Simulation summary

When antimony on the tin site (10-fold site) in rhombohedral Pd2AgSn4 [R-3m, No. 166] (1 in 16) is calculated with vdW-DF-cx (remark: doubtful: it includes the strain energy of another functional's geometry), the substitutional energy is 0.25 eV. When copper on the iron site in tetragonal diiron boride [I4/mcm, No. 140] (1 in 16) is calculated with HSE06 hybrid DFT (remark: doubtful), the substitutional energy is 0.97 eV. When bismuth on the tin site in trigonal BaGaSnH [P3m1, No. 156] (1 in 9) is calculated with vdW-DF2 (remark: doubtful: it includes the strain energy of another functional's geometry), the substitutional energy is 0.01 eV. When niobium on the lead site in beta-lead dioxide [P42/mnm, No. 136] (1 in 8) is calculated with SCAN (remark: doubtful: it includes the strain energy of another functional's geometry), the substitutional energy is -6.46 eV. We ran HSE06 hybrid DFT on nitrogen on the phosphorus site (site 1 of 8) in rhombohedral ordered Ga1.5Al1.5BP4 [R3m, No. 160] (1 in 24) (remark: doubtful: it includes the strain energy of another functional's geometry) and found that its substitutional energy is 0.21 eV. We ran r2SCAN meta-GGA on bromine on the selenium site in rhombohedral ordered Cd0.25Hg0.75Se0.25Te0.75 [R3m, No. 160] (1 in 4) and found that its substitutional energy is -0.08 eV. We ran r2SCAN meta-GGA on Ge substituting for Ga in Sc3GaN4 [C2/m] (1 in 4) and found that its substitutional energy is 1.67 eV. We ran HSE06 hybrid DFT on Hg substituting for In in Sc4InAlN6 [P3m1] (1 in 4) (remark: doubtful: it includes the strain energy of another functional's geometry) and found that its substitutional energy is 4.22 eV.